First-principles data

crystal	symmetry	system	functional	mean NN distance [Å]	minimum first-shell coordination distance d_min of Li [Å]	longest Li bond length in the first coordination shell [Å]
dilithium peroxide	P-6m2, #187	sheared by +4.5% between the [0001] and [11-20] axes	HSE06	1.763	1.932	2.225